Simulation summary

VWMoGe<sub>6</sub> (100) (space group #42), slab thickness = 9.3 Å by MS0 => net magnetic moment μ 0.26 μB/atom
LiCrBr<sub>4</sub> (space group #10) by TASK => net magnetic moment μ 0.50 μB/atom
cobalt(II) tellurite (space group #62) by HISS (remark: not the ground state) => net magnetic moment μ 0.60 μB/atom
MnCu<sub>4</sub>S<sub>5</sub> (100) (space group #82), slab thickness = 4.0 Å by vdW-DF2 => net magnetic moment μ 0.17 μB/atom
Rh6CoPt2, (100) film, about 11 Å thick (on the ordered crystal's own axes), with Ir for the outermost Rh by r2SCAN => net magnetic moment μ 0.67 μB/atom
CrPd<sub>8</sub> (space group #139) by r2SCAN (remark: not the ground state) => net magnetic moment μ 0.25 μB/atom
fcc cobalt metal (110), slab thickness = 3.7 Å by PBEsol => net magnetic moment μ 1.78 μB/atom
GdPd2Si (space group Pnma), (100) surface, 7.3 Å film by HISS => net magnetic moment μ 1.90 μB/atom
Ra<sub>2</sub>LaOsO<sub>6</sub> (space group #225) by HSEsol (remark: not the ground state) => net magnetic moment μ 0.30 μB/atom
CoPtNiAl (11-20) (space group #160), slab thickness = 5.4 Å by PBEsol => net magnetic moment μ 0.54 μB/atom
Mn<sub>2</sub>FeSn (110) (space group #216), slab thickness = 4.2 Å by r2SCAN => net magnetic moment μ 2.78 μB/atom
Ni<sub>4</sub>Cu (space group #87) by BEEF-vdW => net magnetic moment μ 0.41 μB/atom
Mn<sub>2</sub>AlSi, thin (100)-oriented layer, about 8 Å thick, orientation given in the ordered crystal's axes, with zinc in place of the outermost aluminum by r2SCAN => net magnetic moment μ 1.56 μB/atom
Rh<sub>2</sub>Co<sub>3</sub> (101) (space group #139), slab thickness = 10.3 Å by r2SCAN => net magnetic moment μ 1.49 μB/atom
Ba<sub>2</sub>UCuO<sub>6</sub> (100) (space group #87), slab thickness = 8.5 Å by HSE06 => net magnetic moment μ 0.07 μB/atom
Rb2ReI6 (space group Fm-3m), (111) surface, 19.4 Å film by r2SCAN (remark: not the ground state) => net magnetic moment μ 0.33 μB/atom
PVS4 (space group C2/m), sheet, 1 layer by HSE12s => net magnetic moment μ 0.33 μB/atom
PdPt<sub>3</sub>Ni<sub>6</sub> (space group #6) by r2SCAN => net magnetic moment μ 0.63 μB/atom
USSe (space group #62) by r2SCAN => net magnetic moment μ 0.67 μB/atom [measured: saturation moment per atom 0.333 μB (PbCl2 type)]
CsCrSe<sub>2</sub> (space group #166) by r2SCAN => net magnetic moment μ 0.75 μB/atom
Co<sub>7</sub>Pt<sub>6</sub> (10-11) (space group #166), slab thickness = 8.1 Å by r2SCAN => net magnetic moment μ 1.26 μB/atom
RuTlF6 (space group R-3m), (11-20) surface, 15.5 Å film by HSE06 => net magnetic moment μ 0.38 μB/atom
FeRh<sub>5</sub>Ga<sub>4</sub> (110) (space group #123), slab thickness = 4.2 Å by r2SCAN => net magnetic moment μ 0.48 μB/atom
FeCuO3 (space group R-3), (0001) surface, 4.5 Å film by r2SCAN+rVV10 (remark: not the ground state) => net magnetic moment μ 0.60 μB/atom